Task: estimate the ωB97M-V//r²SCAN+rVV10 result for the reaction O-H* + RuCp2 → O-Ru(C5H5)* + CpH (first ligand exchange) on hydroxylated m-HfO2(-111) with 2.3 terminal and 2.3 bridging OH groups per nm² (A = 1.31 nm² per surface cell) (remark: not checked against measurements; the reference surface relaxed to a lower form).
Answer: adsorption energy prior to reaction, negative for binding -0.84 eV, E_rxn (separated products vs. separated reactants) 2.26 eV, reaction energy at the most stable site found, from separated reactants to separated products 0.84 eV, pre-desorption reaction energy, from separated reactants to adsorbed products 0.81 eV and ΔE_des of the gaseous product 1.45 eV

Q: What does r²SCAN+rVV10 give for the reaction Si-CH3 + H2O → Si-OH + CH4 of one molecule with one Si-CH3 bond in organosilicate glass (SiCOH) with CH3/Si = 2/3 (Si27C18O45H54 model) (attack on Si bonded to 3 O and 1 C, cleaving one 1.83 Å bond to C that carries 3 H and 1 Si, at 111°, 111° and 111° to that bond, site chosen for low TS energy) (remark: the glass is a bond-switching model)?
A: The calculated supercell bandgap at the Γ point prior to insertion of the molecule is 6.12 eV, the calculated Γ-point band gap of the supercell in the pre-reaction complex is 5.53 eV, the calculated zone-center band gap of the transition-state supercell is 5.11 eV and the calculated Γ-point band gap of the product supercell is 6.13 eV.

Q: What does ωB97M-V with measured sublimation enthalpies and rev-vdW-DF2's formation energy of the solid give for the reaction 3 Ir(Me-amd)(CO)2(g) + 5 SiH4(g) → Ir3Si5(s) + 3 CH3CHNCH3(g) + 3 HCN(g) + 6 CO(g) + 23/2 H2(g) (Me-amd: N,N'-dimethylacetamidinate) (remark: this method missed its lab check)?
A: The heat of reaction at 298 K (ΔH) is 0.35 eV.

Task: estimate the ωB97X-D3(BJ) result for an intermediate of the gas-phase silylation Rh(EtCp)(chd) + SiH4 → Rh(SiH3)(chd) + EtCpH (singlet, whose only reacting bonds are the old Rh-C and the new Rh-Si; EtCpH: 1-ethylcyclopentadiene, chd: 1,3-cyclohexadiene).
Answer: hydrogen–carbon distance for the bond that the reaction forms 2.90 Å and MBO of the H–C bond that forms in the reaction 0.00

Task: estimate the ωB97X-D3(BJ) result for the gas-phase ligand exchange WOF4 + AlH3 → WH(O)F3 + AlH2F.
Answer: W–F interatomic distance for the bond that reacts in the first reactant 1.85 Å, W–F Mayer bond order in the first reactant (reacting bond) 1.02, Hirshfeld partial charge on the W atom of the first reactant 1.01 e, second reactant's reacting Al–H bond length 1.59 Å, Mayer bond index for the Al-H bond that reacts in the second reactant 0.95 and Hirshfeld charge on Al in the second reactant 0.49 e

Q: What does HSE06 on r²SCAN geometries give for an O atom (bonded to 1 In and 3 Zn; 2.74 Å from the defect) at an O vacancy (charge 0; the missing O was bonded to 1 In and 3 Zn; nearest metals In at 1.2 Å, Zn at 2.0 Å, Zn at 2.4 Å, Zn at 2.8 Å and Zn at 3.3 Å) in a-In–Ga–Zn–O with cation ratio In:Ga:Zn = 3:1:1 (remark: such values missed their lab check; a learned potential made the glass)?
A: The ¹⁷O NMR quadrupolar coupling parameter C_Q is 1.70 MHz.

Q: What does r²SCAN + defect scattering theory give for the point defect Rh_Al in cubic RhAl in Pm-3m, #221 (remark: not checked against measurements; may not be converged with the cell's size)?
A: The dilute-limit defect resistivity per at.% is 19.8 μΩ cm per at.%.

Q: What does r2SCAN give for F on O's site in amorphous Ga-Zn oxide (Ga:Zn = 1:5) (at an O site originally bonded to Ga at 1.82 Å, Zn at 1.96 Å, Zn at 2.02 Å, Zn at 2.38 Å) (remark: a learned potential made the glass; not checked against measurements; one site in one model)?
A: The (-1/+1) charge transition level below the CBM is -0.46 eV.

Q: What does HSE06 ΔSCF on r²SCAN geometries give for the metal atom (of those within 4 Å) whose 1s level changes most at an O vacancy (charge +2) in a-In–Ga–Zn–O with cation ratio In:Ga:Zn = 4:1:1 (remark: not checked against measurements; a learned potential made the glass; without the cell's charged background, about 0.2 eV higher per unit of positive charge; most sites include a lasting rearrangement of the glass)?
A: The mean In 3d core-level binding-energy shift over 13 In sites (relative to the In mean in the defect-free film) is 0.36 eV, the ΔE_B(In 3d) relative to the In average in the defect-free film (minimum of 13 In sites) is -0.66 eV and the In 3d BE shift vs. the defect-free film's In mean (highest of 13 sites occupied by In) is 0.92 eV.

Q: What does r2SCAN give for a Ga atom (bonded to 4 O; to 5 O without the defect; 3.39 Å from the defect) at interstitial H (charge -1; as H on metal; nearest metals Zn at 1.6 Å, In at 2.1 Å, Ga at 2.7 Å, Zn at 2.8 Å and In at 3.2 Å) in a-In–Ga–Zn–O with cation ratio In:Ga:Zn = 2:1:1 (remark: such values missed their lab check; a learned potential made the glass; usually not the lowest form at this charge)?
A: The ⁷¹Ga NMR quadrupolar coupling parameter C_Q is 22.8 MHz and the electric field gradient asymmetry parameter is 0.19.

Task: estimate the r²SCAN+rVV10 result for the reaction Si-O + H2O → Si-OH + H-O of one molecule with one Si-O bond in borosilicate glass with four B to 15 Si (modelled as Si30B8O72) (at one 1.63 Å bond picked for a low transition state and for a low product, with the attacked Si bonded to 4 O, and the leaving O to 1 B and 1 Si at an angle of 137° to the bond, at the transition state) (remark: the glass is a bond-switching model).
Answer: imaginary frequency ω_i of the unstable mode in an otherwise rigid glass 542 cm^-1, distance between the attacked Si and the leaving O 1.99 Å, Si(attacked)–O(molecule) distance 1.78 Å, d(O_molecule–H_transferred) 1.09 Å and internuclear distance r from the migrating H to the leaving-group O 1.38 Å

Task: estimate the r²SCAN + T-matrix and Boltzmann transport result for interstitial H in MgO in Fm-3m (charge -1, no free-carrier scattering, 1e20 defects/cm³) (remark: this method missed its lab check on dopants that give free carriers; the defect's scattering is probably a little low).
Answer: defect contribution to the mean phonon scattering rate at 2 THz 8.4 ns⁻¹, defect contribution to the mean phonon scattering rate at 3 THz 51 ns⁻¹, defect contribution to the mean phonon scattering rate at 4 THz 150 ns⁻¹, defect contribution to the mean phonon scattering rate at 6 THz 300 ns⁻¹, defect contribution to the mean phonon scattering rate at 8 THz 150 ns⁻¹ and defect contribution to the mean phonon scattering rate at 12 THz 150 ns⁻¹

Task: estimate the rev-vdW-DF2 result for the reaction Si(CH3)2(OCH(CH2N(CH3)2)(CH3))* → Si(CH3)(OCH(CH2N(CH3)2)(CH3))* + CH3* on Cu(111) (remark: not checked against measurements).
Answer: reaction energy with each species adsorbed separately 0.75 eV

Task: estimate the r²SCAN+rVV10 result for a shorted capacitor of wurtzite GaN (0001) between Ni(111) electrodes (8 cation planes thick, fcc Ni strained to fit the film, abrupt single-domain model) (remark: the same calculation in HSE06 missed its lab check; in GaN, electron barriers came out too high and hole barriers too low).
Answer: electron Schottky barrier height with polarization pointing away from the interface 0.87 eV, electron barrier height for polarization directed toward the interface 1.40 eV, Φ_p (P pointing away from the interface) 1.42 eV and E_F − E_V at the interface that the polarisation points towards 0.89 eV

Task: estimate the r2SCAN result for orthorhombic Re3B in Cmcm, #63 (r2SCAN-relaxed structure, a < c < b).
Answer: Sharvin conductance per unit area through the (001) plane 0.830 ×10¹⁵ S/m², Sharvin conductance per unit area through the (100) plane 0.920 ×10¹⁵ S/m², Sharvin conductance per unit area through the (010) plane 0.536 ×10¹⁵ S/m², Sharvin conductance per unit area through the (110) plane 0.899 ×10¹⁵ S/m², Sharvin conductance per unit area through the (101) plane 0.935 ×10¹⁵ S/m² and Sharvin conductance per unit area through the (011) plane 0.770 ×10¹⁵ S/m²

Q: What does HSE06 on r²SCAN geometries give for P63mc 4H-SiC with 2.08% As occupancy of the C sublattice (1.0×10²¹ cm⁻³) (neutral dopant in a periodic supercell, hexagonal site with 4 Si neighbors, undoped r2SCAN lattice parameters, 3m site symmetry, without SOC) (remark: not checked against measurements; another form is close in energy, and other methods may prefer it)?
A: The height of the Fermi level above the conduction band bottom in the undoped crystal with the same free-electron density and a uniform neutralising background is 0.334 eV.

Task: estimate the ωB97M-V/SMD//B3LYP-D4 with no outer waters result for aqueous [Pd(C2H4NO2)(H2O)2]⁺ (square planar, singlet, ligand bound by 1 amine N and 1 carboxyl O; ligand, in any protonation state: glycinate) (remark: a structure keeps a stray imaginary mode).
Answer: partial charge on Pd from IAO population analysis 0.98 e, intrinsic atomic orbital charge on the glycinate ligand -0.33 e, mean net charge per inner-sphere water molecule in the intrinsic atomic orbital basis 0.18 e and net atomic charge of the most positive H from IAO population analysis 0.449 e

Task: estimate the rev-vdW-DF2 result for the reaction AlH3F* + RuF4* → RuHF4* + AlH2F* on Al-terminated RuAl(100) (remark: this method missed its lab check; the barrier may be too low, as DFT didn't follow the whole path).
Answer: activation barrier from reactants adsorbed at infinite separation 1.76 eV

Task: estimate the RPBE//r²SCAN+rVV10 result for the reaction Fe* + TiCl4(g) → [1 Ti in Fe's place, with 1 Cl adsorbed]* + FeCl3(g) at a top Fe atom (originally bonded to 5 O) on α-Fe2O3 (01-12), clean surface (surface area of 1.35 nm² per cell) (remark: not checked against measurements).
Answer: ΔE_rxn of the conversion -0.44 eV

Task: estimate the PBEsol at r²SCAN's lattice result for the C_Si–C_i complex in 4H-SiC in P6_3mc, #186 (4H host, defect with charge +2 and Cs point-group symmetry).
Answer: length of the defect's shortest C-C bond 1.408 Å

Q: What does LC-ωPBE-D3(BJ)/SMD//B3LYP-D4 with no outer waters give for the aqueous equilibrium [GeF3]⁻ + F⁻ ⇌ [GeF4]²⁻ (remark: the same calculation in ωB97M-V/SMD missed its lab check; the method's mean absolute error on like measurements is 8.8 log units)?
A: The log10 of the association constant at 25 °C is -4.2.

Task: estimate the RPBE//rev-vdW-DF2 result for atomic Cl adsorbed on Ru/Si-terminated RuSi(110) (CsCl structure) (in-plane cell area 0.97 nm²) (remark: not checked against measurements).
Answer: mean energy of formation per adsorbate from Cl2(g) at 8.2 per nm² -1.10 eV, mean energy of formation per adsorbate from Cl2(g) at 9.3 per nm² -1.00 eV, mean energy of formation per adsorbate from Cl2(g) at 10.3 per nm² -0.82 eV and mean energy of formation per adsorbate from Cl2(g) at 12.3 per nm² -0.52 eV

Task: estimate the RPBE//rev-vdW-DF2 result for the reaction Al(CH3CH(CH2)CH3)2(Cp)* → Al(CH3CH(CH2)CH3)(Cp)* + CH3CH(CH2)CH3* on Al/Sc-terminated Al3Sc(111).
Answer: E_TS relative to the gas-phase reactant 1.02 eV

Q: What does r²SCAN-D4//rev-vdW-DF2 give for the sublimation 1/2 Ti2(C3H9NSi)2(C5H4Me)2Cl2(s) → TiC9ClH16NSi(g) (C3H9NSi has SMILES C[Si](C)(C)[N-2]) (crystal of discrete molecules packed in P-421c, 4 f.u. in the primitive cell) (remark: the same calculation in rev-vdW-DF2 missed its lab check on differences between like compounds)?
A: The sublimation energy at 0 K without ZPE is 267.1 kJ mol⁻¹ and the approximate solid-to-gas enthalpy change at 298 K (static energy change − 2RT) is 262.1 kJ mol⁻¹.